Computed values

Calculations on MoO2(NH3)Br* dissociation to MoO2(NH3)* and Br* on the Mo/N termination of β-Mo2N(001) with rev-vdW-DF2 (remark: this method missed its lab check; the barrier may be too low, as DFT didn't follow the whole path) yield an activation barrier from the adsorbed reactant of 0.31 eV.
Calculations on Ru(CH3C(CH2)CH3)Cl3* dissociation to RuCl3* and CH3C(CH2)CH3* on Al-terminated RuAl(100) with RPBE//rev-vdW-DF2 (remark: only an estimate, as no saddle converged) yield an activation barrier from the adsorbed reactant of 0.74 eV.
With RPBE//rev-vdW-DF2, we obtain for the reaction BC* → B* + C* on Si-terminated tetragonal MoSi2(112) (remark: the saddle has no imaginary mode on a rigid slab; the surface itself rearranges) an activation barrier from the adsorbed reactant of 1.92 eV.
Calculations on the loss of one Br atom from adsorbed BHBr to the W(110) surface, leaving BH* and Br* with r²SCAN+rVV10//rev-vdW-DF2 (remark: the same calculation in rev-vdW-DF2 missed its lab check) yield an activation barrier from the adsorbed reactant of 0.17 eV.
With rev-vdW-DF2, we obtain for the reaction TaH2(Cp)* → TaH2* + (Cp)* on Si-terminated TaSi2(10-12) (remark: this method missed its lab check; the surface itself rearranges; the path may rise further; the barrier may be far too high, as the path may not begin at the reactant's lowest pose; only an estimate, as no saddle converged) an activation barrier from the adsorbed reactant of 2.66 eV.
Calculations on the elementary step CHCC* + * → CH* + C2* on Al-terminated Al3Ta(110) with optB88-vdW//rev-vdW-DF2 (remark: the same calculation in rev-vdW-DF2 missed its lab check) yield an activation barrier from the adsorbed reactant of 1.98 eV.
Calculations on the reaction SiHF* → SiH* + F* on Rh(211) with rev-vdW-DF2 (remark: this method missed its lab check) yield an activation barrier from the adsorbed reactant of 1.14 eV.
Calculations on the reaction CH3C(C)OH* → CH3C(C)O* + H* on Ru/Si-terminated CsCl-type RuSi(110) with RPBE//rev-vdW-DF2 yield an activation barrier from the adsorbed reactant of 0.58 eV.
Calculations on cleavage of bromine from surface-bound SiBr3CH3, with SiBr2CH3 and Br both staying adsorbed, on tetragonal WSi2(112) terminated by silicon with rev-vdW-DF2 (remark: this method missed its lab check) yield an activation barrier from the adsorbed reactant of 0.49 eV and an energy of the transition state relative to the gas-phase reactant of -0.03 eV.
With rev-vdW-DF2, we obtain for the reaction SiCl2I2* → SiCl2I* + I* on Ni/Si-terminated NiSi(111) (remark: this method missed its lab check) an activation barrier from the adsorbed reactant of 0.09 eV and an energy of the transition state relative to the gas-phase reactant of -0.58 eV.
Calculations on the reaction Mo(N(CH3)2)4* → Mo(N(CH3)2)3* + N(CH3)2* on Mo(110) precovered with 11.4 O per nm² (1.75 nm² cell) with rev-vdW-DF2 (remark: this method missed its lab check on clean surfaces' barriers; includes a transfer of charge that depends on the cell, and is probably overstated; an adsorbed state may be short-lived; it may split as it lands; the layer has a lower arrangement that the search missed; the saddle has no imaginary mode on a rigid slab; the layer rearranges into a higher form than its reference, and a lower one may exist; getting through the layer probably has a higher barrier) yield an activation barrier from the adsorbed reactant of 0.27 eV.
With rev-vdW-DF2, we obtain for scission of surface-bound AlH2(CH3) into surface-bound AlH2 and CH3 on the Al/Ir termination of IrAl(110) (remark: this method missed its lab check; a bond is so stretched that an adsorbate may be little more than its pieces; the barrier may be far too high, as the path may not begin at the reactant's lowest pose) an activation barrier from the adsorbed reactant of 1.40 eV.
With RPBE//rev-vdW-DF2, we obtain for the elementary step CH3NH2* → CH3NH* + H* on the Si-terminated (011) surface of IrSi (axes b < a < c) an activation barrier from the adsorbed reactant of 0.80 eV and an energy of the transition state relative to the gas-phase reactant of -0.13 eV.
With optB88-vdW//rev-vdW-DF2, we obtain for the elementary step RuH(PF2)2(PF3)* + * → RuH(PF2)2* + PF3* on Ru(0001) (remark: the same calculation in rev-vdW-DF2 missed its lab check; only an estimate, as no saddle converged) an activation barrier from the adsorbed reactant of 1.25 eV.
With RPBE//rev-vdW-DF2, we obtain for the reaction TiCpCl3* → Ti(cyclo[CCHCHCHCH])Cl3* + H* on Al-terminated Al3Ti(110) an activation barrier from the adsorbed reactant of 1.69 eV and an energy of the transition state relative to the gas-phase reactant of 1.58 eV.
Calculations on the elementary step CH2CCHCH* + * → C2H2* + CH2C* on Ir(111) with optB88-vdW//rev-vdW-DF2 (remark: the same calculation in rev-vdW-DF2 missed its lab check) yield an activation barrier from the adsorbed reactant of 1.05 eV.
Calculations on the elementary step AlH(CH3)2* + * → Al(CH3)2* + H* on θ-CuAl2(001) with Al termination with rev-vdW-DF2 (remark: this method missed its lab check) yield an activation barrier from the adsorbed reactant of 0.45 eV and an energy of the transition state relative to the gas-phase reactant of -1.08 eV.
Calculations on ring opening of adsorbed cyclo[C(CH2CH3)(O)CHCHCHCH] to CH3CH2C(O)CHCHCHCH* on Co(0001) with optB88-vdW//rev-vdW-DF2 (remark: the same calculation in rev-vdW-DF2 missed its lab check) yield an activation barrier from the adsorbed reactant of 0.42 eV.
With RPBE//rev-vdW-DF2, we obtain for AlH3–N(CH3)3 bond cleavage in adsorbed AlH3(N(CH3)3), leaving AlH3* and N(CH3)3*, on the Al/Rh-terminated (110) surface of RhAl (remark: it probably has a faster way to split) an activation barrier from the adsorbed reactant of 0.81 eV and an energy of the transition state relative to the gas-phase reactant of -1.43 eV.
With optB88-vdW//rev-vdW-DF2, we obtain for the dissociation of adsorbed CH3CCHCCH2 into adsorbed CH3CCHCCH and H on the Co/Si-terminated CoSi(100) surface (remark: the same calculation in rev-vdW-DF2 missed its lab check) an activation barrier from the adsorbed reactant of 0.34 eV.
With r²SCAN+rVV10//rev-vdW-DF2, we obtain for the dissociation of adsorbed Ni(CO) into adsorbed Ni and adsorbed CO on the mixed Al/Ni-terminated NiAl(110) surface (remark: the same calculation in rev-vdW-DF2 missed its lab check) an activation barrier from the adsorbed reactant of 0.65 eV.
With RPBE//rev-vdW-DF2, we obtain for the loss of one F atom from adsorbed CH3F to the Cu(111) surface, leaving CH3* and F* (remark: the reactant is unbound in this method, so this means little) an activation barrier from the adsorbed reactant of 1.46 eV.
Calculations on the loss of one H atom from adsorbed CH3NH to the Ni(111) surface, leaving CH3N* and H* with RPBE//rev-vdW-DF2 yield an activation barrier from the adsorbed reactant of 0.70 eV.
With RPBE//rev-vdW-DF2, we obtain for NHNH_ad → 2 NH_ad on Hf/N-terminated HfN(100) (remark: the program warned about an electronic state) an activation barrier from the adsorbed reactant of 1.21 eV and an energy of the transition state relative to the gas-phase reactant of -1.21 eV.